Calculations on GeAs2Te4 [R-3m] with the RPA on parting layers (on PBEsol's orbitals, with r2SCAN+D4's spacing and relaxation) yield an exfoliation energy by the RPA of 17.6 meV/Å². Calculations on CdF2·2H2O [I-4m2] with the RPA on parting layers (on PBEsol's orbitals, with r2SCAN+rVV10's spacing and relaxation) yield an exfoliation energy by the RPA of 82.4 meV/Å². Calculations on NaSnP [R3m] with the RPA on parting layers (on PBEsol's orbitals, with r2SCAN+rVV10's spacing and relaxation) yield an exfoliation energy by the RPA of 63.8 meV/Å². With the RPA on parting layers (on PBEsol's orbitals, with r2SCAN+rVV10's spacing and relaxation), we obtain for Na2(NH3)H2 [Cm] an exfoliation energy by the RPA of 19.6 meV/Å².